Calculated properties

When La2InSbTe6 (Cm) is calculated with MACE-MPA-0+D3(BJ) (machine-learned potential), the atomic volume is 35 Å³ per atom.
When Ga2 Na2 O1 Se3 (C2, no. 5) (+1% uniaxial strain along [010], other dimensions held) is calculated with r2SCAN, the E(ε) − E(0) is 0.485 meV atom⁻¹ and the uniaxial tensile stress (negative in compression) is 0.681 GPa.
We ran HSE06 on lanthanum nickel silicide (LaNi2Si) (R-3m, no. 166) and found that its wavenumber of the lowest-lying optical phonon at the Brillouin zone centre (negative if imaginary) is 85.69 cm⁻¹.
When intermetallic AuInSn2 (P4mm, no. 99) is calculated with PBEsol, the cell length a is 3.338 Å, the c-axis lattice parameter is 8.367 Å, the D_calc is 9.780 g/cm^3 and the mean nearest-neighbor separation is 3.056 Å.